Computed values

We ran DFT (PBE) on fergusonite yttrium orthotantalate (space group C2/c, no. 15) and found that its average electronic part of the relative permittivity is 4.611 and its directionally averaged long-wavelength refractive index is 2.147.

When the (010) surface of WMo3 (space group Immm) (4.4 Å film) is calculated with DFT (PBEsol), the computed bandgap is 0.00 eV.